| Crystal | Symmetry | System | Theory | Remark | Average volume per atom [Å^3/atom] |
|---|---|---|---|---|---|
| PtSi4C4Sn | P3m1 | +0.5% (11-20) biaxial strain | PBEsol | - | 13 |
| RuO4 | I-42m | at 6 GPa | HSE06+D3 | - | 13 |
| AgCuTi4 | P4/mmm | - | EAM (force field) | - | 17 |
| Pb5S2Se2Te | R3m | - | r2SCAN | - | 29 |
| PdY2Te | R-3m | - | PBEsol | - | 26 |
| SbNS2F6 | C2/m | - | r2SCAN+rVV10 | - | 16 |
| ordered ZnSe0.25S0.75 | P-43m | - | r2SCAN | - | 20 |
| InNi6Ti | P4/mmm | - | PET-OMat-S (machine-learned potential) | - | 12 |
| TiAg4Te4 | I-42m | -4.5% (110) biaxial strain | r2SCAN+rVV10 | - | 27 |
| AlRu7 | Fmm2 | - | MACE-MPA-0 (machine-learned potential) | - | 14 |
| ordered CuInTe1.5S0.5 | C2 | - | PBEsol | - | 27 |
| Ga5CuTe8 | P-42m | - | PET-OMat-S (machine-learned potential) | - | 31 |
| HgLiSBr | P3m1 | - | r2SCAN | doubtful: two programs disagree under PBEsol | 26 |
| YAlCO | P63mc | - | r2SCAN | - | 13 |
| SrNiO3 | Pm-3m | - | PBEsol+U | doubtful | 11 |
| In2MnZr6 | P-62m | - | HSE06 | - | 22 |